DFT results

Calculations on a Ti$_{6}$Al$_{2}$O(0001) slab (P-3m1, No. 164) (9.3 Å thick film) with SevenNet-l3i5 (machine-learned potential) yield a γ$_{surf}$ of 1.56 J/m^2.
With HSE06, we obtain for neutral Ni on the Ag site ($\mathrm{Ni_{Ag}}$) in Ni$_{2}$AgAl$_{3}$ (P4/mmm, No. 123) (24-atom supercell, elemental reference states) (remark: doubtful: it includes the strain energy of another functional's geometry) a defect formation enthalpy ΔH$_{f}$ of -0.63 eV.
With GGA-PBEsol, we obtain for Ag$_{2}$CdSiS$_{4}$ (I-42m, No. 121) an elastic constant C$_{13}$ of 60.40 GPa, an elastic constant C$_{33}$ of 85.65 GPa, an elastic constant C$_{44}$ of 23.31 GPa, a VRH Poisson's ratio of 0.378, a longitudinal acoustic velocity (polycrystalline average) of 4.474 km s⁻¹ and a transverse sound velocity v$_{t}$ of the polycrystalline aggregate of 1.981 km s⁻¹.
With r²SCAN, we obtain for an Al-on-Si substitution ($\mathrm{Al_{Si}}$) (next to 3 Ge and 1 Si) in Ge$_{3}$Si (C2, No. 5) (1 of 6 replaced) a calculated width of the largest electronic gap close to E$_{F}$ of 0.787 eV and a calculated HOMO-LUMO gap of 0.000 eV.
With HSE12, we obtain for a Rb$_{2}$Te$_{5}$(001) slab (C2/m, No. 12) (5.1 Å thick film) a calculated E$_{g}$ (direct) of 1.548 eV.
Calculations on a Te-on-S substitution ($\mathrm{Te_{S}}$) (next to 1 Sn and 2 Ti) in a sheet of Hf$_{2}$Ti$_{2}$SnS$_{10}$ (1 of 30 replaced) with WC yield an ionisation energy of 6.15 eV.
Calculations on a neutral S interstitial ($\mathrm{S_{i}}$) in PbCd$_{5}$S$_{6}$ (Pm, No. 6) (24-atom supercell, elemental reference states) with HSE06 (remark: doubtful: it includes the strain energy of another functional's geometry) yield a defect formation enthalpy ΔH$_{f}$ of 2.26 eV.
Calculations on a neutral Sr vacancy in SrAu2Al2 (P4/nmm) (40-atom cell, from the pure elements) with PET-OMAD-S (machine-learned potential) yield a defect formation enthalpy ΔH$_{f}$ of 3.10 eV.